| compound | symmetry | case | theory | cell parameter a [angstrom] | ρ [g/cm³] | mean nearest-neighbour distance [angstrom] | mean radius of the first coordination shell around the cobalt site [angstrom] |
|---|---|---|---|---|---|---|---|
| NbCo$_{5}$ | F$\bar{4}$3m | external pressure of 6 GPa | DFT (r2SCAN) | 6.543 | 9.188 | 2.438 | 2.485 |